First-principles data

Within r²SCAN+rVV10//rev-vdW-DF2, AlH(CH3)2* → AlH(CH3)* + CH3* on CH2CHCH2-precovered (3.3 nm⁻²) Al/Co-terminated CoAl(110) (supercell area of 0.91 nm²) (remark: this method puts whole depositions too far uphill; the slab's lower magnetic state isn't used) is found to have a reaction energy (each species adsorbed separately) of -0.94 eV.

The point defect Ca_{La} in rhombohedral perovskite AlLaO3 (ground-state structure at each charge state q) was studied in HSEsol (remark: rough, as the host's stress is far from linear; not checked against measurements), where its relaxation volume (charge +1, Fermi level at the valence band top) equals -1.4 Å³ and its relaxation volume (charge +1, Fermi level at the conduction band bottom) equals -3.2 Å³.

The point defect C_{Se} in zinc-blende SeZn (space group F-43m) (net charge -2 per defect, number density 1 x 10^20/cm^3, scattering by free charge carriers excluded) was studied in HSE06 (partly with r²SCAN force constants) + T-matrix and Boltzmann transport (remark: the same calculation in r2SCAN missed its lab check on dopants that give free carriers), where its lattice thermal conductivity at 300 K (with only the defect's mass change) equals 15.9 W/(m K).

The (Ti_{In}–N_{O}) defect complex in bixbyite In2O3 (space group Ia-3) (charge +3, spin 1/2, on the In site with 6 O at a mean 2.19 Å, about C1 symmetry, nucleus: In with 5 O at 2.12 to 2.17 Å and 1 N at 2.52 Å, 2.52 Å from the atom with the most spin) was studied in r²SCAN on HSE06 geometries, where its quadrupole coupling eQVzz/h of ¹¹⁵In equals 177 MHz and its net spin on the atom (in its Voronoi cell) equals 0.009 electrons.